DFT results

Calculations on Tl2PbCl6 (space group P-3m1) with mBEEF yield a ΔE$_{f}$ of -1.00 eV atom⁻¹.